{"compound": "heavily Zr-doped In2O3 (Ia-3) with 1.56% substitution on the In sublattice (4.8×10²⁰ cm⁻³)", "system": "ordered array of neutral impurities, 6 nearest-neighbor O, pure host's r2SCAN lattice, local symmetry 2, spin-orbit coupling neglected", "method": "TASK on r²SCAN geometries", "remark": "not checked against measurements; another form is close in energy, and other methods may prefer it", "folding-corrected band slope dE/dk at the Fermi surface relative to the undoped band's": 0.98, "fraction of spectral weight remaining in the unfolded band at the Fermi surface (FS) [%]": 99, "Zr contribution to the band at the Fermi level [%]": 0.3, "projected weight of the undoped band on the atom to be replaced, at the Fermi surface [%]": 0.9}
{"compound": "heavily S-doped In2O3 (Ia-3) with 2.08% substitution on the O sublattice (9.5×10²⁰ cm⁻³)", "system": "periodic charge-neutral doping, pristine r2SCAN lattice constants, SOC not included", "method": "TASK on r²SCAN geometries", "remark": "not checked against measurements", "v_doped/v_undoped (conduction band velocity, supercell folding corrected, at the filling level for one electron per dopant)": 1, "retained spectral weight (unfolded conduction band, at the level for 1 electron/dopant) [%]": 97, "sulfur admixture in the conduction band at the level reached if each dopant gave one electron [%]": 1.2, "projected weight of the undoped conduction band on the atom to be replaced, at the level one electron per dopant would reach [%]": 0.9}
{"compound": "InAlP2 (P-4m2) with O on 3.12% of the P sites (6.8×10²⁰ cm⁻³)", "system": "ordered alloy, periodic array of neutral dopants, at the undoped r2SCAN lattice, no spin-orbit coupling", "method": "LAK on r²SCAN geometries", "remark": "not checked against measurements", "v_doped/v_undoped (conduction band velocity, supercell folding corrected, at the filling level for one electron per dopant)": 0.92, "retained spectral weight (unfolded conduction band, at the level for 1 electron/dopant) [%]": 83, "oxygen admixture in the conduction band at the level reached if each dopant gave one electron [%]": 0.8, "projected weight of the undoped conduction band on the atom to be replaced, at the level one electron per dopant would reach [%]": 1.1}
{"compound": "Ge-substituted GaSb (F-43m, Ga-site dopant fraction 6.25%, dopant concentration 1.1×10²¹ cm⁻³)", "system": "regular array of uncharged dopant atoms, r2SCAN+rVV10-optimized cell of the undoped host, spin-orbit effects omitted", "method": "r²SCAN", "remark": "not checked against measurements; the mass is rough, as the band is strongly mixed", "folding-corrected band slope dE/dk at the Fermi surface relative to the undoped band's": 1}
{"compound": "2H-WS2 (P63/mmc) with I on 6.25% of the S sites (2.3×10²¹ cm⁻³)", "system": "bulk layered crystal, periodic array of neutral dopants, at the undoped r2SCAN+rVV10 lattice, no spin-orbit coupling", "method": "LAK on r²SCAN+rVV10 geometries", "remark": "not checked against measurements", "folding-corrected band slope dE/dk at the Fermi surface relative to the undoped band's": 1.1, "fraction of spectral weight remaining in the unfolded band at the Fermi surface (FS) [%]": 80, "I contribution to the band at the Fermi level [%]": 6.2, "projected weight of the undoped band on the atom to be replaced, at the Fermi surface [%]": 2.6}
{"compound": "diamond (Fd-3m) with B on 3.12% of the C sites (5.5×10²¹ cm⁻³)", "system": "periodic array of neutral dopants, at the undoped r2SCAN lattice, no spin-orbit coupling", "method": "HSE06 on r²SCAN geometries", "remark": "not checked against measurements", "folding-corrected band slope dE/dk at the Fermi surface relative to the undoped band's": 1.01, "fraction of spectral weight remaining in the unfolded band at the Fermi surface (FS) [%]": 84, "B contribution to the band at the Fermi level [%]": 8.4, "projected weight of the undoped band on the atom to be replaced, at the Fermi surface [%]": 3.1}
{"compound": "Sr-doped InGaZnO4 (R3m, 11.1% of Zn sites substituted, 1.4×10²¹ cm⁻³)", "system": "gallium and zinc occupying different crystal layers, neutral dopant superlattice, r2SCAN cell parameters of the undoped host, SOC excluded", "method": "TASK on r²SCAN geometries", "remark": "not checked against measurements", "v_doped/v_undoped (conduction band velocity, supercell folding corrected, at the filling level for one electron per dopant)": 1, "retained spectral weight (unfolded conduction band, at the level for 1 electron/dopant) [%]": 95, "strontium admixture in the conduction band at the level reached if each dopant gave one electron [%]": 0.3, "projected weight of the undoped conduction band on the atom to be replaced, at the level one electron per dopant would reach [%]": 0.8}
{"compound": "AlN (P63mc) with Sn on 1.39% of the Al sites (6.7×10²⁰ cm⁻³)", "system": "periodic array of neutral dopants, at the undoped r2SCAN lattice, no spin-orbit coupling", "method": "r²SCAN", "remark": "not checked against measurements", "v_doped/v_undoped (conduction band velocity, supercell folding corrected, at the filling level for one electron per dopant)": 0.82, "retained spectral weight (unfolded conduction band, at the level for 1 electron/dopant) [%]": 72, "tin admixture in the conduction band at the level reached if each dopant gave one electron [%]": 7.5, "projected weight of the undoped conduction band on the atom to be replaced, at the level one electron per dopant would reach [%]": 0.6}